Calculated properties

monoclinic InFeTa2O8 (Cm) by HSE06 → maximum site-projected spin moment 4.245 μB, optical transition energy (median) 9.500 eV
BaMnP2Se8 (P-3), (11-20) surface, 9.1 Å film by GGA-PBEsol → maximum site-projected spin moment 3.058 μB